First-principles data

Si2N2H3Cl13 in P1 by r2SCAN+rVV10 → crystallographic density Dx 1.94 g/cm3, decomposition energy ΔEd (compound minus competing phases) 193 meV per atom, cohesive energy of the solid 2.94 eV/atom